Simulation summary

We ran r2SCAN with HSE06 band edges on a scandium-for-magnesium substitution (Sc_Mg) in MgS in F-43m (at the allowed chemical potentials that minimize its formation energy) (remark: further charges may be stable) and found that its formation energy with the Fermi level at midgap is 0.05 eV.
When a magnesium-for-indium substitution (Mg_In) in CuInSeS in Cc (at the allowed chemical potentials that minimize its formation energy) is calculated with r2SCAN with HSE06 band edges, the formation energy with the Fermi level at midgap is 0.46 eV.